Computed values

- a single In adatom at an A step (with a square microfacet) of Pd(111): transition-state theory on PBEsol (remark: the same calculation in r2SCAN+rVV10 missed its lab check on barriers) hop-over (roll-over) step-descent rate per path at 25 °C 440000 s⁻¹, hop-over (roll-over) step-descent rate per path at 100 °C 8.9e+06 s⁻¹, hop-over (roll-over) step-descent rate per path at 250 °C 2.7e+08 s⁻¹, hop-over (roll-over) step-descent rate per path at 400 °C 1.8e+09 s⁻¹
- isolated Au adatom at a close-packed step edge of Ir(100): transition-state theory on PBEsol with r²SCAN+rVV10's prefactor (remark: the same calculation in r2SCAN+rVV10 missed its lab check on barriers) hop-over (roll-over) step-descent rate per path at 25 °C 0.27 s⁻¹, hop-over (roll-over) step-descent rate per path at 100 °C 110 s⁻¹, hop-over (roll-over) step-descent rate per path at 250 °C 94000 s⁻¹, hop-over (roll-over) step-descent rate per path at 400 °C 4e+06 s⁻¹
- isolated Ni adatom at the B-type step (triangular microfacet) on Rh(111): transition-state theory on PBEsol (remark: the same calculation in r2SCAN+rVV10 missed its lab check on barriers) hop-over (roll-over) step-descent rate per path at 25 °C 290 s⁻¹, hop-over (roll-over) step-descent rate per path at 100 °C 28000 s⁻¹, hop-over (roll-over) step-descent rate per path at 250 °C 5.1e+06 s⁻¹, hop-over (roll-over) step-descent rate per path at 400 °C 9.3e+07 s⁻¹
- single Al adatom at an Cu-substituted B-type step of Al(111), with every second edge atom replaced by Cu: transition-state theory on PBEsol with r²SCAN+rVV10's prefactor (remark: the same calculation in r2SCAN+rVV10 missed its lab check on barriers; the added element's arrangement is assumed) hop-over (roll-over) step-descent rate per path at 25 °C 2.4e+08 s⁻¹, hop-over (roll-over) step-descent rate per path at 100 °C 1.6e+09 s⁻¹, hop-over (roll-over) step-descent rate per path at 250 °C 1.4e+10 s⁻¹, hop-over (roll-over) step-descent rate per path at 400 °C 4.8e+10 s⁻¹
- isolated Sn adatom at the B-type step (triangular microfacet) on Ru(0001): transition-state theory on r²SCAN+rVV10 with PBEsol's prefactor (remark: this method missed its lab check on barriers; the program warned about an electronic state; the slab's magnetism may be an artefact) hop-over (roll-over) step-descent rate per path at 25 °C 780 s⁻¹, hop-over (roll-over) step-descent rate per path at 100 °C 52000 s⁻¹, hop-over (roll-over) step-descent rate per path at 250 °C 6.3e+06 s⁻¹, hop-over (roll-over) step-descent rate per path at 400 °C 8.9e+07 s⁻¹
- single Ru adatom at a type-A step edge (square microfacet) of Au(111): transition-state theory on PBEsol with r²SCAN+rVV10's prefactor (remark: the same calculation in r2SCAN+rVV10 missed its lab check on barriers; the adatom is metastable, as it's lower once it enters or rearranges the surface) hop-over (roll-over) step-descent rate per path at 25 °C 0.56 s⁻¹, hop-over (roll-over) step-descent rate per path at 100 °C 200 s⁻¹, hop-over (roll-over) step-descent rate per path at 250 °C 160000 s⁻¹, hop-over (roll-over) step-descent rate per path at 400 °C 6.5e+06 s⁻¹
- isolated Au adatom at a close-packed step edge of Ni(100): transition-state theory on RPBE (remark: the same calculation in r2SCAN+rVV10 missed its lab check on barriers) hop-over (roll-over) step-descent rate per path at 25 °C 1700 s⁻¹, hop-over (roll-over) step-descent rate per path at 100 °C 110000 s⁻¹, hop-over (roll-over) step-descent rate per path at 250 °C 1.2e+07 s⁻¹, hop-over (roll-over) step-descent rate per path at 400 °C 1.7e+08 s⁻¹
- single Ni adatom at a type-A step edge (square microfacet) of Ti(0001): transition-state theory on PBEsol (remark: the same calculation in r2SCAN+rVV10 missed its lab check on barriers; the program warned about an electronic state) hop-over (roll-over) step-descent rate per path at 25 °C 1.5e-10 s⁻¹, hop-over (roll-over) step-descent rate per path at 100 °C 4.5e-06 s⁻¹, hop-over (roll-over) step-descent rate per path at 250 °C 0.58 s⁻¹, hop-over (roll-over) step-descent rate per path at 400 °C 390 s⁻¹